First-principles data

sodium tin tribromide [P1], Cm ordering, 57% unlike pairs; r2SCAN+rVV10; calculated bandgap energy: 2.15 eV